silicon(110) covered by Y3Si5
functional: r²SCAN with HSE06 band edges
remark: this method failed a lab check: a barrier's change on adding atoms
n-SBH: 0.417 eV
p-SBH: 0.702 eV

fcc platinum(100) contact to tetragonal lithium hydroxide (001)
functional: r²SCAN+rVV10 with HSE06 band edges
remark: this method failed a lab check: a barrier's change between two metals on one substrate
n-SBH: 3.31 eV
p-SBH: 2.88 eV

L21 Co2FeAl(110) contact to orthorhombic strontium zirconate (001), lattice match 2
functional: r²SCAN+rVV10 with HSE06 band edges
remark: this method failed a lab check: a barrier's change between two metals on one substrate
n-SBH: 1.17 eV
p-SBH: 4.14 eV

zinc sulfide (001) covered by niobium
functional: r²SCAN with HSE06 band edges
remark: this method failed a lab check: a barrier's change between two contacts on one III–V crystal; this method failed a lab check: a barrier's change between two nitrides or other such compounds on Si or Ge
n-SBH: 1.16 eV
p-SBH: 2.20 eV

Pm-3m Ti3AlN(110) on P42/mnm SnO2(100)
functional: r²SCAN+rVV10 with HSE06 band edges
remark: this method failed a lab check: a barrier's change between two metals on one substrate
n-SBH: -0.557 eV
p-SBH: 3.41 eV

fcc silver(111) contact to tetragonal zinc fluoride (100), lattice match 2
functional: r²SCAN+rVV10 with HSE06 band edges
remark: this method failed a lab check: a barrier's change between two metals on one substrate
n-SBH: 0.802 eV
p-SBH: 5.35 eV

corundum-type alumina(11−20) with a copper(111) overlayer
functional: r²SCAN+rVV10 with HSE06 band edges
n-SBH: 3.28 eV
experiment: Cu on Al2O3 (amorphous): Schottky barrier for electrons = 3.6 eV (ALD film on (100) Si, not crystallized, internal photoemission)

molybdenum ditelluride monolayer contacted by magnesium(10-10)
functional: r²SCAN+rVV10 with HSE06 band edges
remark: this method failed a lab check: a barrier's change between two contacts, against spectra
n-SBH: 0.412 eV
p-SBH: 0.964 eV

gallium arsenide (110) covered by molybdenum
functional: r²SCAN with HSE06 band edges
remark: this method failed a lab check: a barrier's change between two contacts on one III–V crystal; this method failed a lab check: a barrier's change between two nitrides or other such compounds on Si or Ge
n-SBH: 0.431 eV
p-SBH: 0.794 eV
experiment: Mo on GaAs: Schottky barrier for electrons = 1.04 eV (300 K, n-type, highest reported value), Schottky barrier for holes = 0.575 eV (p++ heavily doped)

R-3m PtTe(0001) on Fm-3m NaBr(110)
functional: r²SCAN+rVV10 with HSE06 band edges
remark: this method failed a lab check: a barrier's change between two metals on one substrate
n-SBH: 3.11 eV
p-SBH: 2.23 eV

cubic titanium nitride (100) contact to hexagonal beryllium oxide (10-10)
functional: r²SCAN+rVV10 with HSE06 band edges
remark: this method failed a lab check: a barrier's change between two metals on one substrate
n-SBH: 4.41 eV
p-SBH: 5.19 eV

orthorhombic chrome carbide (001) contact to antifluorite potassium telluride (110)
functional: r²SCAN+rVV10 with HSE06 band edges
remark: this method failed a lab check: a barrier's change between two metals on one substrate
n-SBH: 0.135 eV
p-SBH: 2.65 eV

P21/m MoTe2(001) on P-3m1 BaMg2Sb2(0001), fit 2
functional: r²SCAN+rVV10 with HSE06 band edges
remark: this method failed a lab check: a barrier's change between two metals on one substrate
n-SBH: 1.21 eV
p-SBH: -0.0477 eV

rutile iridium oxide (101) contact to rhombohedral lanthanum aluminate (10-11), lattice match 3
functional: r²SCAN+rVV10 with HSE06 band edges
remark: this method failed a lab check: a barrier's change between two metals on one substrate
n-SBH: 1.36 eV
p-SBH: 3.88 eV

α2-Ti3Al(0001) contact to cubic silicon(111)
functional: r²SCAN+rVV10 with HSE06 band edges
remark: this method failed a lab check: a barrier's change between two metals on one substrate
n-SBH: 0.431 eV
p-SBH: 0.685 eV

fcc aluminum(111) contact to trigonal samarium oxysulfide (0001), lattice match 2
functional: r²SCAN+rVV10 with HSE06 band edges
remark: this method failed a lab check: a barrier's change between two metals on one substrate; 4f levels left out
n-SBH: 0.485 eV
p-SBH: 3.45 eV

Tb on AlAs(001)
functional: r²SCAN with HSE06 band edges
remark: this method failed a lab check: a barrier's change between two contacts on one III–V crystal; this method failed a lab check: a barrier's change between two nitrides or other such compounds on Si or Ge; 4f levels left out
n-SBH: 0.516 eV
p-SBH: 1.48 eV

γ′-Cu3Al(021) contact to cubic strontium fluoride (111)
functional: r²SCAN+rVV10 with HSE06 band edges
remark: this method failed a lab check: a barrier's change between two metals on one substrate
n-SBH: 3.10 eV
p-SBH: 5.97 eV

antiperovskite Ti3AlN(100) contact to cubic barium stannate (100)
functional: r²SCAN+rVV10 with HSE06 band edges
remark: this method failed a lab check: a barrier's change between two metals on one substrate
n-SBH: -0.754 eV
p-SBH: 3.34 eV

rutile iridium oxide (100) contact to monoclinic gallium oxide (100)
functional: r²SCAN+rVV10 with HSE06 band edges
remark: this method failed a lab check: a barrier's change between two metals on one substrate
n-SBH: 1.15 eV
p-SBH: 3.02 eV

Ag(111) on CaWO4(112) (scheelite structure)
functional: r²SCAN+rVV10 with HSE06 band edges
n-SBH: 1.37 eV

fcc platinum(100) contact to cubic indium oxide (100)
functional: r²SCAN+rVV10 with HSE06 band edges
remark: this method failed a lab check: a barrier's change between two metals on one substrate
n-SBH: 0.103 eV
p-SBH: 2.50 eV

Fm-3m Au(100) on P21/c HfO2(11-1), fit 2
functional: r²SCAN+rVV10 with HSE06 band edges
remark: this method failed a lab check: a barrier's change between two metals on one substrate
n-SBH: 2.30 eV
p-SBH: 3.37 eV
experiment: Au on HfO2: Schottky barrier for electrons = 3.7 eV (film, internal photoemission)

cubic tetrairon nitride (110) contact to tetragonal copper gallium sulfide (110)
functional: r²SCAN+rVV10 with HSE06 band edges
remark: this method failed a lab check: a barrier's change between two metals on one substrate
n-SBH: 1.24 eV
p-SBH: 0.939 eV

monolayer PtS2 on Ti2CCl2
functional: r²SCAN+rVV10 with HSE06 band edges
remark: this method failed a lab check: a barrier's change between two contacts, against spectra
n-SBH: 0.431 eV
p-SBH: 2.22 eV

fcc aluminum(110) contact to cubic potassium hexachloroplatinate (110)
functional: r²SCAN+rVV10 with HSE06 band edges
remark: this method failed a lab check: a barrier's change between two metals on one substrate
n-SBH: 0.291 eV
p-SBH: 2.63 eV

cubic Co2MnSi(211) contact to X1-La2SiO5(10-1)
functional: r²SCAN+rVV10 with HSE06 band edges
remark: this method failed a lab check: a barrier's change between two metals on one substrate
n-SBH: 2.23 eV
p-SBH: 4.01 eV

tetragonal niobium phosphide (001) contact to tetragonal tin(IV) fluoride (001)
functional: r²SCAN+rVV10 with HSE06 band edges
remark: this method failed a lab check: a barrier's change between two metals on one substrate
n-SBH: -0.110 eV
p-SBH: 5.65 eV

Pnnm NiSb2(110) on P42/mnm ZnSb2O6(101), fit 2
functional: r²SCAN+rVV10 with HSE06 band edges
remark: this method failed a lab check: a barrier's change between two metals on one substrate
n-SBH: -0.0435 eV
p-SBH: 2.86 eV

WSi2 on Cd2SeTe(110)
functional: r²SCAN with HSE06 band edges
remark: this method failed a lab check: a barrier's change between two contacts on one III–V crystal; this method failed a lab check: a barrier's change between two nitrides or other such compounds on Si or Ge
n-SBH: 0.00148 eV
p-SBH: 1.10 eV

β-W(110) contact to cubic germanium(110), lattice match 2
functional: r²SCAN+rVV10 with HSE06 band edges
remark: this method failed a lab check: a barrier's change between two metals on one substrate
n-SBH: 0.601 eV
p-SBH: 0.0697 eV
experiment: W on Ge: Schottky barrier for electrons = 0.48 eV (300 K, n-type; average where reported values spread)

SiGe(001) covered by calcium
functional: r²SCAN with HSE06 band edges
n-SBH: 0.238 eV
p-SBH: 0.797 eV